Computed values

Task: estimate the r2SCAN+rVV10 result for tetragonal La4Ba2Sb3O2 (space group I4/mmm, tetragonal).
Answer: average Ba Bader charge 1.30 e, average La Bader charge 1.45 e, average Sb Bader charge -1.84 e and average O Bader charge -1.43 e

Q: What does DFT (r2SCAN) give for MgTi4Se8 (space group C2/m)?
A: The average Mg Bader charge is 1.68 e, the average Ti Bader charge is 1.67 e and the average Se Bader charge is -1.05 e.

Task: estimate the DFT (r2SCAN) result for tetragonal ZnRh9Ti2 (space group P4/mmm, tetragonal).
Answer: average Ti Bader charge 1.57 e, average Rh Bader charge -0.40 e and average Zn Bader charge 0.51 e

Q: What does r2SCAN+U+rVV10 give for cubic SnMnCs2Cl6 (space group Fm-3m, cubic)?
A: The average Cs Bader charge is 0.88 e, the average Mn Bader charge is 1.45 e, the average Sn Bader charge is 1.36 e and the average Cl Bader charge is -0.76 e.

Task: estimate the DFT (r2SCAN) result for orthorhombic AgBa2Ge2Si (space group Fmmm, orthorhombic).
Answer: average Ba Bader charge 1.26 e, average Ag Bader charge -0.47 e, average Ge Bader charge -0.76 e and average Si Bader charge -0.54 e

Task: estimate the r2SCAN+rVV10 result for Tl2ThTe3 (space group C2/m).
Answer: average Tl Bader charge 0.47 e, average Th Bader charge 2.02 e and average Te Bader charge -0.99 e

Q: What does DFT (r2SCAN) give for HfZr2Ru5Si2 (space group P4/mbm)?
A: The average Hf Bader charge is 1.59 e, the average Zr Bader charge is 1.75 e, the average Ru Bader charge is -1.27 e and the average Si Bader charge is 0.65 e.

Q: What does DFT (r2SCAN) give for Ti6BN3 (space group P21/m)?
A: The average Ti Bader charge is 1.27 e, the average B Bader charge is -1.97 e and the average N Bader charge is -1.88 e.

Task: estimate the DFT (r2SCAN) result for cubic ordered Ba0.25Sr0.25Ca0.5 (space group F-43m, cubic).
Answer: average Ba Bader charge 0.52 e, average Sr Bader charge 0.60 e and average Ca Bader charge -0.56 e

Task: estimate the DFT (r2SCAN) result for monoclinic Zn6PtPd3 (space group P21/m, monoclinic).
Answer: average Pd Bader charge -0.52 e, average Pt Bader charge -0.85 e and average Zn Bader charge 0.40 e

Q: What does DFT (r2SCAN) give for hexagonal Ga3AgY3Ge2 (space group P-62m, hexagonal)?
A: The average Y Bader charge is 1.60 e, the average Ag Bader charge is -0.84 e, the average Ga Bader charge is -0.32 e and the average Ge Bader charge is -1.49 e.

Q: What does DFT (r2SCAN) give for cubic Cd3AgK4F12 (space group Im-3m, cubic)?
A: The average K Bader charge is 0.92 e, the average Ag Bader charge is 1.26 e, the average Cd Bader charge is 1.50 e and the average F Bader charge is -0.78 e.